bilayer of GaSe-type GaInSe2 (Se-Ga-In-Se from the bottom) on GaSe-type GaInSe2 (Se-In-Ga-Se from the bottom) in AbbA AccA stacking, sites lettered from the bottom, anions in capitals / HSE06-D3(BJ) on r2SCAN+rVV10 geometries (remark: not checked against measurements; sensitive to the layer spacing, which this method didn't relax) / energy relative to AbbA BaaB stacking 115.12 meV per unit cell
bilayer of GaSe-type GaInTe2 (Te-In-Ga-Te from the bottom) on GaSe-type GaInTe2 (Te-Ga-In-Te from the bottom) in AbbA AccA stacking, sites lettered from the bottom, anions in capitals / r2SCAN+rVV10 (remark: not checked against measurements) / energy relative to AbbA BaaB stacking 87.01 meV per unit cell / d_int (distance between the layers' facing atomic planes) 4.220 Å